Crystal	Symmetry	Method	Formation energy [eV per atom]
PtSnO	P-1	r²SCAN+rVV10	-1.13